Calculated properties

According to DFT-r2SCAN, FeRhPtCu (space group P4mm, #99) has a net spin moment of 1.1 μB/atom.

According to HSEsol, PbSn2S2I2 (space group C2/m) has a net spin moment of 0.0 μB/atom.

At the r2SCAN+rVV10 level, chalcopyrite ZnGeAs2 shows a net spin moment of 0.0 μB/atom.

At the r2SCAN+D3 level, alpha-BaZn2As2 shows a net spin moment of 0.0 μB/atom.

At the DFT-PBE level, scheelite-type KReO4 shows a net spin moment of 0.0 μB/atom.

At the PBE0 level, RaHfF6 (space group P3m1, #156) shows a net spin moment of 0.0 μB/atom.

According to DFT-HSE06, Na2PdH2 (space group I4/mmm, #139) has a net spin moment of 0.0 μB/atom.

According to DFT-PBE, YScPd (space group P-62m, #189) has a net spin moment of 0.0 μB/atom.

At the DFT-r2SCAN level, K3OF (space group R-3, #148) shows a net spin moment of 0.0 μB/atom.

According to DFT-r2SCAN, VCo2Pt2 (space group I4/mmm) (remark: the magnetic order is undecided) has a net spin moment of 0.0 μB/atom.

At the DFT-PBE level, K2Ni2CrF9 (space group P4mm, #99) shows a net spin moment of 0.0 μB/atom.

At the DFT-PBE level, Li2PbO3 (space group C2/m, #12) shows a net spin moment of 0.0 μB/atom.